Computed values

a Si vacancy close to the SiO2/4H-SiC interface, SiO2 covering both polar faces of the 4H-SiC (0.7 Å into the 4H-SiC from interface 1, the Si face, (0001), of 4H-SiC against SiO2, at a site bonded to 3 C + 1 O) was studied in HSE06 hybrid DFT (remark: one site in one model; not converged with the cell's size; this method missed its lab check), where its ε(-2/-3) − E_VBM, 4H-SiC equals 2.83 eV, its ε(-2/-3) relative to the conduction band minimum of 4H-SiC, measured downward equals 0.30 eV, its -2/-3 trap level above the valence band edge of amorphous SiO2 equals 5.01 eV and its depth of the (-2/-3) defect level below the conduction band edge of amorphous SiO2 equals 2.46 eV.
Within HISS, a near-interface hydrogen interstitial in Al2O3/4H-SiC(0001) (2.0 Å into the amorphous Al2O3 from interface 1, the Si face, (0001), of 4H-SiC against Al2O3, bonded to 1 O at charge +1, bonded to 2 Al at charge -1) (remark: one site in one model; the same calculation in HSE06 missed its lab check) is found to have an ε(+1/-1) − E_VBM, 4H-SiC of 2.74 eV.